Computed values

Formula, Space group, Case, Functional, Remark, Result
tetragonal Fe3Co3Pt, "I4mm, No. 107", -, DFT (r2SCAN), "doubtful: the cells may differ in a second way, such as a distortion that only some of them made, so their differences needn't come from the stated change", magnetization M 2.1 μB per atom
tetragonal Sc2N (0 0 1) surface, "I41/amd, No. 141", 11.8 Å film, DFT (LDA), -, workfunction 2.4 eV
Ti4AuC2Sb, P-6m2, -, DFT (r2SCAN), -, density of states within about 0.2 eV of the Fermi energy 0.578 states/eV per atom
orthorhombic BaAu, "Pnma, No. 62", "Cu_{Au}, 1 in 16", hybrid DFT (HSE06), -, substitution energy 1.3 eV